| Crystal | Functional | Remark | Result |
|---|---|---|---|
| NbGe<sub>2</sub>/Si(111) | r2SCAN with HSE06 band edges | - | electron Schottky barrier 0.534 eV; hole Schottky barrier 0.585 eV |
| Fm-3m ScSe(100) on I4/mmm Sr2TiO4(001), fit 2 | r2SCAN+rVV10 with HSE06 band edges | this method failed a lab check: a barrier's change between two metals on one substrate | electron Schottky barrier 0.0404 eV; hole Schottky barrier 3.49 eV |
| film of rhombohedral Ti<sub>5</sub>Al<sub>2</sub>C<sub>3</sub>(0001) on TiO<sub>2</sub>(112) (I4<sub>1</sub>/amd) | r2SCAN+rVV10 with HSE06 band edges | this method failed a lab check: a barrier's change between two metals on one substrate | electron Schottky barrier 0.168 eV; hole Schottky barrier 3.42 eV |
| Fm-3m Au(111) on R-3m KLaO2(10-14), fit 2 | r2SCAN+rVV10 with HSE06 band edges | this method failed a lab check: a barrier's change between two metals on one substrate | electron Schottky barrier 3.31 eV; hole Schottky barrier 1.82 eV |
| film of cubic LaRh<sub>2</sub>(111) on rhombohedral Sr<sub>3</sub>P<sub>2</sub>O<sub>8</sub>(0001) | r2SCAN+rVV10 with HSE06 band edges | this method failed a lab check: a barrier's change between two metals on one substrate | electron Schottky barrier 2.48 eV; hole Schottky barrier 5.05 eV |
| film of fcc Al(110) on cubic Na<sub>2</sub>Se(110), fit 3 | r2SCAN+rVV10 with HSE06 band edges | this method failed a lab check: a barrier's change between two metals on one substrate | electron Schottky barrier 0.173 eV; hole Schottky barrier 2.77 eV |
| Fm-3m Au(111) on I-42d CuAlS2(101) | r2SCAN+rVV10 with HSE06 band edges | this method failed a lab check: a barrier's change between two metals on one substrate | electron Schottky barrier 1.87 eV; hole Schottky barrier 1.27 eV |
| film of hexagonal LiPd(0001) on rhombohedral La<sub>2</sub>GeI<sub>2</sub>(0001) | r2SCAN+rVV10 with HSE06 band edges | this method failed a lab check: a barrier's change between two metals on one substrate | electron Schottky barrier 0.188 eV; hole Schottky barrier 0.448 eV |
| P6/mmm HfB2(10-11) on P-3m1 SrMg2As2(0001), fit 2 | r2SCAN+rVV10 with HSE06 band edges | this method failed a lab check: a barrier's change between two metals on one substrate | electron Schottky barrier 0.574 eV; hole Schottky barrier 1.28 eV |
| film of TiSi<sub>2</sub>(001) (Cmcm) on hexagonal CaTa<sub>4</sub>O<sub>11</sub>(11-22) | r2SCAN+rVV10 with HSE06 band edges | this method failed a lab check: a barrier's change between two metals on one substrate | electron Schottky barrier 0.768 eV; hole Schottky barrier 4.18 eV |
| film of hexagonal AuSn(10-11) on monoclinic CuNbO<sub>3</sub>(110) | r2SCAN+rVV10 with HSE06 band edges | this method failed a lab check: a barrier's change between two metals on one substrate | electron Schottky barrier 0.286 eV; hole Schottky barrier 1.96 eV |
| film of AlB2-type YSi<sub>2</sub>(10-10) on orthorhombic Ag<sub>2</sub>SO<sub>4</sub>(111), fit 2 | r2SCAN+rVV10 with HSE06 band edges | this method failed a lab check: a barrier's change between two metals on one substrate | electron Schottky barrier 1.36 eV; hole Schottky barrier 1.81 eV |
| film of rutile IrO<sub>2</sub>(100) on perovskite YCrO<sub>3</sub>(001) | r2SCAN+rVV10 with HSE06 band edges | this method failed a lab check: a barrier's change between two metals on one substrate | electron Schottky barrier 2.45 eV; hole Schottky barrier 1.98 eV |
| film of bcc W(110) on tetragonal AlGaAs<sub>2</sub>(100) [zincblende (110)], fit 2 | r2SCAN+rVV10 with HSE06 band edges | this method failed a lab check: a barrier's change between two metals on one substrate | electron Schottky barrier 0.583 eV; hole Schottky barrier 1.17 eV |
| film of WC-type MoP(10-10) on orthorhombic Cu<sub>2</sub>CdGeS<sub>4</sub>(110) | r2SCAN+rVV10 with HSE06 band edges | this method failed a lab check: a barrier's change between two metals on one substrate | electron Schottky barrier 0.749 eV; hole Schottky barrier 0.949 eV |
| film of Pt(111) on LiCl(001) (rock salt type) | r2SCAN+rVV10 with HSE06 band edges | - | electron Schottky barrier 4.76 eV |
| film of fcc Pt(110) on cubic MgAl<sub>2</sub>O<sub>4</sub>(110) | r2SCAN+rVV10 with HSE06 band edges | this method failed a lab check: a barrier's change between two metals on one substrate | electron Schottky barrier 4.21 eV; hole Schottky barrier 3.06 eV |
| film of hexagonal Ru<sub>2</sub>B<sub>3</sub>(10-12) on cubic CaS(100) | r2SCAN+rVV10 with HSE06 band edges | this method failed a lab check: a barrier's change between two metals on one substrate | electron Schottky barrier 1.10 eV; hole Schottky barrier 2.29 eV |
| film of cubic Ta<sub>3</sub>Al<sub>2</sub>C(100) on rock-salt NdN(100) | r2SCAN+rVV10 with HSE06 band edges | this method failed a lab check: a barrier's change between two metals on one substrate; 4f levels left out | electron Schottky barrier -0.452 eV; hole Schottky barrier 0.947 eV |
| film of hexagonal PtSb(10-11) on orthorhombic YF<sub>3</sub>(010) | r2SCAN+rVV10 with HSE06 band edges | this method failed a lab check: a barrier's change between two metals on one substrate | electron Schottky barrier 4.20 eV; hole Schottky barrier 6.11 eV |
| NiAl/In<sub>2</sub>AsP(110) | r2SCAN with HSE06 band edges | this method failed a lab check: a barrier's change between two contacts on one III–V crystal; this method failed a lab check: a barrier's change between two nitrides or other such compounds on Si or Ge | electron Schottky barrier -0.140 eV; hole Schottky barrier 0.890 eV |
| film of cubic Ir(100) on tetragonal AlInAs<sub>2</sub>(001) [zincblende (100)] | r2SCAN+rVV10 with HSE06 band edges | this method failed a lab check: a barrier's change between two metals on one substrate | electron Schottky barrier 0.445 eV; hole Schottky barrier 0.954 eV |
| HfGe<sub>2</sub>/InGaP<sub>2</sub>(001) | r2SCAN with HSE06 band edges | this method failed a lab check: a barrier's change between two contacts on one III–V crystal; this method failed a lab check: a barrier's change between two nitrides or other such compounds on Si or Ge | electron Schottky barrier 0.952 eV; hole Schottky barrier 0.782 eV |
| In(101) on Sc2Si2O7(110) (thortveitite structure) | r2SCAN+rVV10 with HSE06 band edges | - | electron Schottky barrier 1.58 eV |
| film of Sb(0001) on Sc<sub>2</sub>Si<sub>2</sub>O<sub>7</sub>(110) (thortveitite type) | r2SCAN+rVV10 with HSE06 band edges | - | electron Schottky barrier 2.12 eV |
| Im-3m V(110) on P4/nmm Ba2OTe(001), fit 2 | r2SCAN+rVV10 with HSE06 band edges | this method failed a lab check: a barrier's change between two metals on one substrate | electron Schottky barrier -0.136 eV; hole Schottky barrier 2.55 eV |
| film of fcc Au(110) on cubic Rb<sub>2</sub>PbCl<sub>6</sub>(110) | r2SCAN+rVV10 with HSE06 band edges | this method failed a lab check: a barrier's change between two metals on one substrate | electron Schottky barrier -0.000786 eV; hole Schottky barrier 2.28 eV |
| C<sub>49</sub>-TiSi<sub>2</sub>/InP(110) | r2SCAN with HSE06 band edges | this method failed a lab check: a barrier's change between two contacts on one III–V crystal; this method failed a lab check: a barrier's change between two nitrides or other such compounds on Si or Ge | electron Schottky barrier 0.425 eV; hole Schottky barrier 0.911 eV |
| Im-3m Mo(110) on C2/c SrGa4O7(001) | r2SCAN+rVV10 with HSE06 band edges | this method failed a lab check: a barrier's change between two metals on one substrate | electron Schottky barrier 0.676 eV; hole Schottky barrier 3.70 eV |
| film of NaCl-type ThGe(100) on trigonal CaMg<sub>2</sub>Bi<sub>2</sub>(0001) | r2SCAN+rVV10 with HSE06 band edges | this method failed a lab check: a barrier's change between two metals on one substrate | electron Schottky barrier 0.898 eV |
| film of cubic TiW(110) [bcc (110)] on cubic BP(110) | r2SCAN+rVV10 with HSE06 band edges | this method failed a lab check: a barrier's change between two metals on one substrate | electron Schottky barrier 0.957 eV; hole Schottky barrier 0.993 eV |
| film of fcc Al(100) on tetragonal LaCuOS(001) | r2SCAN+rVV10 with HSE06 band edges | this method failed a lab check: a barrier's change between two metals on one substrate | electron Schottky barrier 1.85 eV; hole Schottky barrier 1.01 eV |